Simulation summary

| Compound | Symmetry | System | Method | Remark | Result |
|---|---|---|---|---|---|
| layered Li2MnO3 | - | T = 300 K | r²SCAN+U | - | lattice contribution to the thermal conductivity parallel to a 12 W/(m K); lattice thermal conductivity along the b axis 11 W/(m K); lattice thermal conductivity along [001] 7.5 W/(m K) |
| SrRuO3 | P21/m | at 300 K | r²SCAN | - | κL along a in a single 100 nm grain 2.9 W/(m K); b-axis κph within one 100 nm crystallite 11 W/(m K); lattice thermal conductivity along the c axis within a single 100 nm grain 3.6 W/(m K) |
| Rh2O3(II)-type iron sesquioxide | - | - | r²SCAN+U | - | Fe RMS displacement per axis at 298 K 0.064 angstrom; O RMS displacement per axis at 298 K 0.069 angstrom |
| Zn(dca)2 | Pnma, No. 62 | holes | HSE06 + SOC | The holes are so heavy that they may hop rather than move in bands, which the calculation assumes | Seebeck coefficient S at T = 900 K and doping concentration 1e+18 cm⁻³ 859 μV/K; Seebeck coefficient S at T = 900 K and doping concentration 1e+19 cm⁻³ 661 μV/K; Seebeck coefficient S at T = 900 K and doping concentration 1e+20 cm⁻³ 462 μV/K; Seebeck coefficient S at T = 900 K and doping concentration 1e+21 cm⁻³ 262 μV/K |